## gas-phase dissociative electron attachment e⁻ + Te(NH2)(OtBu) → Te(OtBu) + NH2⁻
B2GP-PLYP-D3(BJ)//ωB97X-D3(BJ) results
remark: not checked against measurements
0 K thermochemical limit for the reaction: 1.71 eV

## amorphous In-Ga-Zn oxide (In:Ga:Zn = 2:3:1), Ga atom (bonded to 5 O; to 6 O without the defect; 2.52 Å from the defect) at an O vacancy holding two H (charge 0; as two H on metals; the missing O was bonded to 1 In and 2 Ga; nearest metals Ga at 2.0 Å, In at 2.1 Å, Ga at 2.5 Å, In at 3.0 Å and Ga at 3.4 Å)
r²SCAN results
remark: such values missed their lab check; a learned potential made the glass
quadrupole interaction constant C_Q of the ⁷¹Ga nucleus: 19.4 MHz
electric-field-gradient (EFG) asymmetry η: 0.85

## tetragonal AlTiN2 (I41/amd, #141), B diffusing interstitially, B kicks out N and occupies its site during migration, slowest axis ∥ [001]
r2SCAN + harmonic transition-state theory results
remark: not checked against measurements; most of the impurity would be trapped at vacancies, so a measured diffusivity would be lower
common logarithm of the diffusion constant in m² s⁻¹ at 100 °C: -18.2
common logarithm of the diffusion constant in m² s⁻¹ at 400 °C: -12.7
common logarithm of the diffusion constant in m² s⁻¹ at 800 °C: -10.2
activation energy for diffusion from the Arrhenius slope at 400 °C: 0.92 eV
log₁₀ of the diffusivity prefactor in m²/s at 400 °C: -5.9

## NH3* decomposition to NH2* + H* over Rh(211) in the presence of coadsorbed ethylcyclopentadienyl (EtCp) at 1.7 nm⁻², A = 1.78 nm²
optB88-vdW//rev-vdW-DF2 results
remark: the same calculation in rev-vdW-DF2 missed its lab check on clean surfaces' barriers
activation energy (Ea) relative to the adsorbed reactant state: 1.01 eV
transition-state energy relative to the separately adsorbed products: 1.39 eV

## amorphous InGaO_x (In/Ga = 1/2), O atom (bonded to 2 In and 1 Ga; 2.96 Å from the defect) at an O vacancy (charge +2; the missing O was bonded to 1 In and 2 Ga; nearest metals In at 2.4 Å, Ga at 2.5 Å, Ga at 2.6 Å, Ga at 2.8 Å and Ga at 3.2 Å)
r²SCAN results
remark: such values missed their lab check; a learned potential made the glass; includes a lasting rearrangement of the glass
oxygen-17 quadrupolar coupling C_Q: 6.03 MHz
electric-field-gradient (EFG) asymmetry η: 0.30

## cubic SiC (F-43m, #216), tensile loading in the [211] direction, uniaxial stress state
r²SCAN results
volume change at 15% tensile strain: 12.1 %
volume change at 17.5% tensile strain: 14.4 %
volume change at 18.8% tensile strain: 15.6 %
volume change at 20% tensile strain: 16.9 %

## α-Ga2O3 (R-3c, #167), substitutional Cr impurity at the Ga site, neutral charge state, spin moment 3 μB, orientationally averaged
PBEsol (partly with r2SCAN force constants) + T-matrix and Boltzmann transport results
remark: the same calculation in r2SCAN missed its lab check; leaves out scattering by the defect's spin or reorientation
phonon thermal conductivity at room temperature and a defect density of 1 × 10¹⁷ cm⁻³: 15.3 W m-1 K-1
κph (T = 300 K, n_def = 1 × 10¹⁸ cm⁻³): 15.2 W m-1 K-1
κL at room temperature with 1 × 10¹⁹ defects/cm³: 15.2 W m-1 K-1
κL at room temperature with 1 × 10²⁰ defects/cm³: 14.9 W m-1 K-1
lattice thermal conductivity at room temperature for a defect concentration of 1 × 10²¹ cm⁻³: 13.0 W m-1 K-1

## missing oxygen atom with 2 added hydrogen atoms near the Si(001)/Si4O5N2 interface, within non-crystalline Si4O5N2, 1.5 Å from interface no. 1
TASK results
remark: one site in one model; a metastable level in HSE06; the passivant doesn't stay bonded at the defect; its depth differs with its charge; the same calculation in HSE06 missed its lab check
+2/+1 CTL with respect to the VBM of Si: 0.02 eV

## Ta–O bond cleavage in TaO(OH)2-OTaO(OH)2 (a cluster model of Ta2O5) by OH⁻ in aqueous solution, hydrolysis in 1 M etchant with 4 extra explicit solvent waters
B3LYP-D4/C-PCM results
remark: this method missed its lab check; the metal has fewer neighbors than in many solids, so may react far more easily than its film; the metal may hold too few waters; ωB97M-V's barriers on metals are below measured ones; forms with a further bridge, which can be much lower, were left out
Gibbs free energy rise ΔG (25 °C, between the two barrier-defining points of ωB97M-V): 55.9 kJ/mol

## one Cl atom replacing one O atom in amorphous Ga-Zn oxide (Ga:Zn atomic ratio 1:5), charge +1, as a chloride ion, with Cl bonded to Zn at 2.45 Å, Zn at 2.49 Å, Zn at 2.54 Å
r²SCAN results
remark: a learned potential made the glass
highest harmonic wavenumber of the defect with the host atoms frozen: 202 cm⁻¹
Bader partial charge on that chlorine: -0.66 e

## Cl at the Σ9 (114)[1-10] symmetric tilt grain boundary in fcc Ir, substituting for Ir, 3.19 solute atoms per nm²
LAK + Landauer transport results
remark: the same calculation in r2SCAN missed its lab check on pure metals' clean boundaries; a lower structure may exist; may not be converged
excess specific resistance relative to the clean boundary: 0.185 fΩ m²
Sharvin-corrected specific resistance: 0.755 fΩ m²
mean electron reflection probability: 60.4 %
Landauer–Büttiker conductance per unit area: 0.8001 ×10¹⁵ S/m²

## monoclinic ZrO2 (P21/c, #14), substitutional Si impurity at the Zr site adjacent to a substitutional Ti impurity at the Zr site, charge -1, spin 1/2, about C1 symmetry, nucleus: Zr with 7 O at 2.06 to 2.29 Å, 3.34 Å from the atom with the most spin
PBEsol on HSE06 geometries results
local spin population from Voronoi analysis: 0.012 electrons

## wurtzite GaN, substitutional Nb impurity at the Ga site, charge +1, spin 1/2, about C1 symmetry, nucleus: Nb with 4 N at 1.98 to 2.05 Å, part of the defect and with the most spin
HSE results
local spin population from Voronoi analysis: 0.753 electrons
s-projected spin magnetization within the atom's PAW sphere: 0.007 electrons
atomic p spin population ρp (PAW sphere): 0.004 electrons
d-orbital spin population in the atom's PAW sphere: 0.724 electrons

## single Sb atom adsorbed on Zn(0001)
transition-state theory on r2SCAN+rVV10 results
remark: this method missed its lab check on barriers
jump rate per path along the easiest diffusion direction at 25 °C: 1.5e+10 s⁻¹
jump rate per path along the easiest diffusion direction at 100 °C: 4e+10 s⁻¹

## freestanding (100)-oriented HfO2 thin film 6 cation layers thick, cut from the ferroelectric orthorhombic Pca2_1 phase, polar axis c, 1×2 cell, bare, doped with 1 N for O and 1 F for O per 51 Å² cell, dopants in the outermost cation layer
one-shot HSE06 on r2SCAN+rVV10 orbitals and geometries results
remark: the same calculation in r2SCAN+rVV10 missed its lab check; the doped film is only metastable with the dopants in the middle
segregation energy relative to the middle of the film (negative if favorable): -0.957 eV per N

## (101)-oriented alpha-cristobalite SiO2 with a silanol number of 4.9 OH/nm2 (all single silanols), reaction O-SiH2I* + H2O2 → O-SiHI(OH)* + H2O (oxidant's insertion; following O-H* + SiH2I2 → O-SiH2I* + HI; the grafted Si is bonded to one O of the surface), simulation cell of area 1.63 nm²
HSE06-D3(BJ)//r2SCAN+rVV10 with a CCSD(T) cluster correction results
remark: not checked against measurements
reactant adsorption energy (negative if bound): -0.68 eV